Calculated properties

Task: estimate the DFT (r2SCAN) result for niobium at the titanium position (Nb_Ti) (site 3 of 4) in Ga11ZnTi4 (space group P4mm, No. 99) (doped with 12.5% niobium).
Answer: density of states within about 0.4 eV of the Fermi energy 0.281 states/eV per atom

Q: What does DFT (LDA) give for a (001) slab of BiRuO4 (space group P21/c, No. 14) (film thickness 7.3 Å)?
A: The E_vac − E_VBM is 5.21 eV.

Task: estimate the DFT (r2SCAN) result for CaIn3Bi2 (space group C2/c).
Answer: shortest nearest-neighbor distance 3.101 Å

Task: estimate the DFT (r2SCAN) result for aluminum at the molybdenum position (Al_Mo) (6-fold site) in Mo3B2 (space group P4/mbm, No. 127) (1-in-18 replacement).
Answer: density of states within about 0.4 eV of the Fermi energy 0.458 states/eV per atom

Q: What does BLYP give for a neutral Y interstitial in YCuZnAl2 (space group I4mm) (25-atom cell) (remark: doubtful: the average over energy may be far from the value at the Fermi level itself, and can even change the other way)?
A: The density of states within about 0.4 eV of the Fermi energy is 0.384 states/eV per atom.

Task: estimate the hybrid DFT (HSE06) result for a slab model of the (001) surface of Rh3Ti2 (thickness: approx. 8 Å).
Answer: density of states within about 0.2 eV of the Fermi energy 0.715 states/eV per atom

Q: What does DFT (r2SCAN) give for Al3Ag7 (space group Pmm2, No. 25) (remark: doubtful)?
A: The density of states within about 0.2 eV of the Fermi energy is 0.264 states/eV per atom.

Q: What does hybrid DFT (HSE06) give for a (010) slab of Al2InAs3 (space group Pmn21, No. 31) (film thickness 12.4 Å)?
A: The electron affinity (EA) is 3.85 eV.

Q: What does r2SCAN+D3(BJ) give for a (010) slab of Cu2GeO3 (space group Cc, No. 9) (film thickness 5.3 Å)?
A: The E_vac − E_VBM is 6.27 eV.

Task: estimate the DFT (r2SCAN) result for Co2NiAg (space group P4mm).
Answer: magnetic moment 1.06 μB per atom

Task: estimate the vdW-DF3-opt1 result for a (001) slab of In2PdCa (space group Cmcm, No. 63) (film thickness 11.6 Å) (remark: doubtful: it includes the strain energy of another functional's geometry).
Answer: surface formation energy 1.17 J m-2

Task: estimate the DFT (PBEsol) result for Pd5Mo (space group Cmmm, No. 65).
Answer: minimum optical phonon frequency ω_min at the Γ point (imaginary modes negative) 124.7 cm-1

Task: estimate the DFT (PBEsol) result for Pt3YP (space group I4mm, No. 107).
Answer: bulk elastic modulus 191 GPa

Task: estimate the hybrid DFT (HSE06) result for ReO3-type tungsten(VI) oxide.
Answer: calculated largest eigenvalue gap in the neighborhood of the Fermi level 1.575 eV and calculated energy gap between occupied and unoccupied states 1.575 eV
When WO3 (phase not stated) is measured, the band gap is 2.8 eV (indirect, approximate).

Q: What does PBEsol+D3(BJ) give for Ga2AsBi (space group I-42d, No. 122)?
A: The formation energy is -0.07 eV per atom.

Task: estimate the DFT (PBEsol) result for Co2TbB2 (space group I4/mmm, No. 139) (remark: not the ground state).
Answer: formation energy -0.62 eV per atom

Q: What does DD-r2SCANH give for tellurium at the bromine position (Te_Br) (3-fold site) in KBr2Cl (space group Cm, No. 8) (1-in-16 replacement)?
A: The calculated energy gap between occupied and unoccupied states is 2.811 eV, the net μ_spin per cell is 1 μ_B and the largest atomic spin magnetic moment is 0.571 μ_B.

Q: What does DFT (PBEsol) give for a (111) slab of ReRb2Cl6 (space group Fm-3m, No. 225) (film thickness 17.2 Å) (remark: not the ground state)?
A: The E_vac − E_VBM is 5.17 eV.

Q: What does SevenNet-0 (machine-learned potential) give for Ni2Ru2CoRh (space group Cm, No. 8)?
A: The volume is 12.5 Å³/atom.

Q: What does DFT (r2SCAN) give for Re substituting for Mn (next to 6 Mn, 6 V and 2 W) in V3WMn4 (space group Pmmm) (1 in 16)?
A: The density of states within about 0.4 eV of the Fermi energy is 0.599 states/eV per atom.

Task: estimate the r2SCAN+D3(BJ) result for Au substituting for Ta in 2H-TaSe2 (space group P63/mmc) (1 in 8) (remark: doubtful: the cells may differ in a second way, such as a distortion that only some of them made, so their differences needn't come from the stated change).
Answer: density of states within about 0.4 eV of the Fermi energy 0.400 states/eV per atom

Task: estimate the AM05 result for Ti2TlInSn2 (space group Pm).
Answer: density of states within about 0.4 eV of the Fermi energy 0.622 states/eV per atom

Task: estimate the DFT (r2SCAN) result for ordered Sn0.5Ge0.25Si0.25 (space group Cm, No. 8).
Answer: unit cell dimension a 22.17 Å, unit cell dimension b 4.279 Å and unit-cell parameter c 7.052 Å

Task: estimate the HISS result for the (110) surface of Hf2NbAg (space group P4/mmm) (4.8 Å film).
Answer: workfunction 4.16 eV

Q: What does DFT (r2SCAN) give for a (100) slab of Al2InSb3 (space group C2, No. 5) (film thickness 13.3 Å)?
A: The E_vac − E_VBM is 4.95 eV.

Q: What does DFT (PBEsol) give for tungsten at the tin position (W_Sn) in perovskite barium tin oxide (1-in-8 replacement) (remark: doubtful)?
A: The substitution energy is -0.86 eV.

Task: estimate the DFT (r2SCAN) result for chromium at the iron position (Cr_Fe) in L10 FeNi (1-in-16 replacement) (remark: doubtful).
Answer: unit cell dimension a 2.510 Å, unit-cell parameter c 3.553 Å, average nearest-neighbor distance at the 12-coordinate dopant site 2.513 Å and per-atom volume change ΔV/V0 0.306 %

Q: What does DFT (r2SCAN) give for a neutral scandium-on-silver antisite (Sc_Ag) (next to 6 Ag and 8 Sc) in Ag3Sc2 (space group I4/mmm, No. 139) (25-atom supercell)?
A: The mean radial shift ⟨Δr⟩ of the defect's first neighbours (negative if inward) is -0.017 Å and the maximum change in position of a host atom is 0.182 Å.

Task: estimate the DFT (r2SCAN) result for a (11-20) slab of Eu2H3Br (space group P-3m1, No. 164) (film thickness 5.9 Å).
Answer: electron affinity (EA) 1.36 eV

Task: estimate the r2SCAN+SOC result for NbTa2TiC4 (space group P4mm, No. 99).
Answer: volume 10.9 Å³/atom

Task: estimate the PBEsol+DMFT result for lead at the gallium position (Pb_Ga) (12-fold site) in Ga5MnZr (space group P4/mmm, No. 123) (1-in-20 replacement).
Answer: max. long-lived d moment (PM state) 0.961 μ_B and maximum equal-time d-shell moment 2.145 μ_B

Q: What does hybrid DFT (HSE06) give for ordered In0.25Ga0.75P0.5Sb0.5 (space group C2, No. 5) (remark: doubtful: it includes the strain energy of another functional's geometry)?
A: The formation energy is -0.31 eV per atom.